Within r²SCAN ΔSCF on r²SCAN+rVV10 geometries, a surface Pd atom (bonded to 9 Pd, and to N of the adsorbate; 0.3 Å above the adsorbate-free surface's top heavy atom; one of 3 alike) beside intact adsorbed HfCp(NMe2)3 on pristine palladium (111) substrate (at a coverage of 0.95/nm²) (remark: its lab check passed, but had no case like this) is found to have a core-level Pd 3d5/2 binding energy (from the Fermi level, calibrated to one measured line) of 335.44 eV, a core-level Pd 3d5/2 binding-energy shift (relative to the substrate's own line) of 0.35 eV, an initial-state part of the Pd 3d5/2 shift (relative to the substrate's own line) of 0.31 eV and a final-state (screening) part of the Pd 3d5/2 shift (relative to the substrate's own line) of 0.04 eV.